DFT results

Q: What does DFT (PBEsol) give for wurtzite GaN with 4.17% Be and 4.17% Ti on the cation sublattice (stress-free, one quasi-random Ga44Be2Ti2N48 cell, single domain) (remark: the same calculation in r2SCAN+rVV10 missed its lab check)?
A: The d33 is 2.7 pm/V, the d31 is -1.4 pm/V, the d15 is -2.8 pm/V and the effective thin-film piezoelectric constant d33,f, clamped in plane, along c is 2.01 pm/V.

Task: estimate the DFT-LDA result for Pca2_1 Hf0.5Zr0.5O2:Si with 3.12% Si on the cation sublattice and 1.56% uncompensated O vacancies on the O sublattice (stress-free, one quasi-random Zr16Hf15SiO63 cell, single domain, axis 1 the long one and 3 along the polarization as counted from fluorite) (remark: not checked against measurements).
Answer: d33 -2.4 pm/V, d31 -1.2 pm/V, d32 -2.7 pm/V, d15 -1.2 pm/V, d24 9.0 pm/V and effective thin-film piezoelectric constant d33,f, clamped in plane, along c -3.65 pm/V

Task: estimate the r2SCAN meta-GGA result for w-Zn0.67Mg0.33O with 12.5% Al and 6.25% compensating vacancies on the cation sublattice (stress-free, one quasi-random Zn23Mg16Al6O48 cell, single domain) (remark: the same calculation in r2SCAN+rVV10 missed its lab check).
Answer: d33 18.4 pm/V, d31 -7.6 pm/V, d15 -9.4 pm/V and effective thin-film piezoelectric constant d33,f, clamped in plane, along c 9.82 pm/V

Task: estimate the r2SCAN meta-GGA result for wurtzite Al0.75Sc0.25N alloyed with Y at 4.17% of the cation sites (stress-free, one quasi-random Al34Sc12Y2N48 cell, single domain) (remark: the same calculation in r2SCAN+rVV10 missed its lab check).
Answer: d33 14.8 pm/V, d31 -5.6 pm/V, d15 -2.8 pm/V and effective thin-film piezoelectric constant d33,f, clamped in plane, along c 8.96 pm/V

Q: What does r2SCAN meta-GGA give for wurtzite Al0.67Sc0.33N alloyed with B at 8.33% of the cation sites (stress-free, one quasi-random Al28Sc16B4N48 cell, single domain) (remark: the same calculation in r2SCAN+rVV10 missed its lab check)?
A: The d33 is 18.7 pm/V, the d31 is -6.7 pm/V, the d15 is -2.5 pm/V and the effective thin-film piezoelectric constant d33,f, clamped in plane, along c is 10.37 pm/V.

Task: estimate the r2SCAN+rVV10 result for ZrO2:Y (Pca2₁, Y on 6.25% of cation sites, 1.56% of O sites vacant for charge balance), dopants filling adjacent (010) cation planes in turn (stress-free, Zr30Y2O63 cell, single domain, axis 1 the long one and 3 along the polarization as counted from fluorite) (remark: not checked against measurements).
Answer: d33 -3.1 pm/V, d31 -1.7 pm/V, d32 -3.7 pm/V, d15 -2.7 pm/V, d24 8.6 pm/V and effective thin-film piezoelectric constant d33,f, clamped in plane, along c -4.77 pm/V

Q: What does r2SCAN meta-GGA give for wurtzite Al0.67Sc0.33N alloyed with Gd at 4.17% of the cation sites (stress-free, one quasi-random Al30Sc16Gd2N48 cell, single domain) (remark: the same calculation in r2SCAN+rVV10 missed its lab check)?
A: The d33 is 22.8 pm/V, the d31 is -8.3 pm/V, the d15 is -2.5 pm/V and the effective thin-film piezoelectric constant d33,f, clamped in plane, along c is 12.20 pm/V.

Q: What does DFT-LDA give for w-GaN with 18.8% Ti and 6.25% compensating vacancies on the cation sublattice (stress-free, one quasi-random Ga36Ti9N48 cell, single domain) (remark: the same calculation in r2SCAN+rVV10 missed its lab check)?
A: The d33 is 5.2 pm/V, the d31 is -2.0 pm/V, the d15 is -2.5 pm/V and the effective thin-film piezoelectric constant d33,f, clamped in plane, along c is 3.78 pm/V.

Q: What does r2SCAN meta-GGA give for charge-compensated Mo-doped polar orthorhombic ZrO2 (Pca2_1) with Mo on 6.25% and vacancies on 3.12% of the cation sites (stress-free, one quasi-random Zr29Mo2O64 cell, single domain, axis 1 the long one and 3 along the polarization as counted from fluorite) (remark: not checked against measurements)?
A: The d33 is -2.6 pm/V, the d31 is -11.1 pm/V, the d32 is -5.1 pm/V, the d15 is -7.0 pm/V, the d24 is 6.5 pm/V and the effective thin-film piezoelectric constant d33,f, clamped in plane, along c is -6.45 pm/V.

Q: What does r2SCAN meta-GGA give for wurtzite Al0.67Sc0.33N with La on 8.33% of the cation sites (stress-free, one quasi-random Al28Sc16La4N48 cell, single domain) (remark: the same calculation in r2SCAN+rVV10 missed its lab check)?
A: The d33 is 19.1 pm/V, the d31 is -7.4 pm/V, the d15 is -5.0 pm/V and the effective thin-film piezoelectric constant d33,f, clamped in plane, along c is 10.92 pm/V.

Q: What does r2SCAN+rVV10 give for wurtzite GaN with Er on 4.17% of the cation sites (stress-free, one quasi-random Ga46Er2N48 cell, single domain) (remark: this method missed its lab check)?
A: The d33 is 3.4 pm/V, the d31 is -1.7 pm/V, the d15 is -3.5 pm/V and the effective thin-film piezoelectric constant d33,f, clamped in plane, along c is 2.40 pm/V.

Task: estimate the HSE06 hybrid DFT result for wurtzite AlN with Mg on 8.33% of the cation sites and Ge on 8.33% of the cation sites (stress-free, one quasi-random Al40Mg4Ge4N48 cell, single domain) (remark: the same calculation in r2SCAN+rVV10 missed its lab check).
Answer: d33 5.4 pm/V, d31 -2.2 pm/V, d15 -2.9 pm/V and effective thin-film piezoelectric constant d33,f, clamped in plane, along c 4.13 pm/V

Q: What does DFT-LDA give for wurtzite GaN alloyed with In at 25% of the cation sites (stress-free, one quasi-random Ga36In12N48 cell, single domain) (remark: the same calculation in r2SCAN+rVV10 missed its lab check)?
A: The d33 is 3.9 pm/V, the d31 is -2.0 pm/V, the d15 is -4.4 pm/V and the effective thin-film piezoelectric constant d33,f, clamped in plane, along c is 2.72 pm/V.

Task: estimate the DFT (PBEsol) result for polar orthorhombic (Pca21) ZrO2 with Mo on 12.5% of the cation sites and compensating vacancies on 6.25% of the cation sites (stress-free, one quasi-random Zr26Mo4O64 cell, single domain, axis 1 the long one and 3 along the polarization as counted from fluorite) (remark: not checked against measurements; uncertain, as one strain is very soft; functionals disagree widely).
Answer: d33 -2.4 pm/V

Task: estimate the DFT-LDA result for w-Al0.75Sc0.25N with 18.8% Zr and 6.25% compensating vacancies on the cation sublattice (stress-free, one quasi-random Al24Sc12Zr9N48 cell, single domain) (remark: the same calculation in r2SCAN+rVV10 missed its lab check).
Answer: d33 63.9 pm/V, d31 -22.5 pm/V, d15 -0.7 pm/V and effective thin-film piezoelectric constant d33,f, clamped in plane, along c 24.93 pm/V

Task: estimate the r2SCAN+rVV10 result for wurtzite AlN with La on 8.33% of the cation sites, with the dopants filling whole columns along c (stress-free, Al44La4N48 cell, single domain) (remark: this method missed its lab check).
Answer: d33 3.5 pm/V, d31 -1.7 pm/V, d15 -5.1 pm/V and effective thin-film piezoelectric constant d33,f, clamped in plane, along c 2.64 pm/V